1. In1 Sb4 Tl1 [P6/mmm, no. 191], 1 + 1 superlattice: DFT (r2SCAN) density of states within about 0.4 eV of the Fermi energy 0.442 states/eV per atom
2. Ba1 Ca1 Cu1 Ge3 Zn4 [P-4m2, no. 115], 2 + 2 superlattice: DFT (PBEsol) density of states within about 0.4 eV of the Fermi energy 0.324 states/eV per atom
3. ZrTa2NiSi4 [Pm]: DFT-LDA density of states within about 0.4 eV of the Fermi energy 0.377 states/eV per atom
4. C1 Mn2 [I4/mcm, no. 140]: DFT (PBEsol) (remark: doubtful: the average over energy may be far from the value at the Fermi level itself, and can even change the other way) density of states within about 0.4 eV of the Fermi energy 1.079 states/eV per atom
5. B2 Ti1 V1 [P21/c, no. 14], 2 + 2 superlattice: DFT (r2SCAN) density of states within about 0.4 eV of the Fermi energy 0.405 states/eV per atom
6. La1 Pt4 [I4/mmm, no. 139]: DFT-LDA density of states within about 0.4 eV of the Fermi energy 1.081 states/eV per atom
7. Ag1 Au1 Br2 Cu1 I2 [C2, no. 5], 1 + 1 superlattice: WC density of states within about 0.4 eV of the Fermi energy 0.741 states/eV per atom
8. B1 C1 Sc6 [P2/m, no. 10], 1 + 1 superlattice: AM05 (remark: doubtful: the average over energy may be far from the value at the Fermi level itself, and can even change the other way) density of states within about 0.4 eV of the Fermi energy 1.224 states/eV per atom
9. Cd1 Mg1 Te2 [Pmmm, no. 47], 3 + 3 superlattice: DFT (PBEsol) density of states within about 0.4 eV of the Fermi energy 0.342 states/eV per atom
10. Fe4 Ge1 Mn2 Si1 [P4/mmm, no. 123], 1 + 1 superlattice: DFT (PBEsol) density of states within about 0.4 eV of the Fermi energy 0.888 states/eV per atom, spin polarization around the Fermi energy -20.43 %, maximum site-projected spin moment 2.352 Bohr magnetons, E_MAE (easy axis > 0) -0.070 meV atom⁻¹, MCA energy density (+ easy axis, − easy plane) -1.001 MJ/m³, M_orb for the most magnetic atomic species 0.019 Bohr magnetons
11. Co1 Fe1 Si2 Y1 [I-4m2, no. 119]: r2SCAN-L density of states within about 0.4 eV of the Fermi energy 0.539 states/eV per atom
12. Cu1 Hf2 Pd1 Ti2 [Cmmm, no. 65], 1 + 1 superlattice: DFT-LDA density of states within about 0.4 eV of the Fermi energy 0.730 states/eV per atom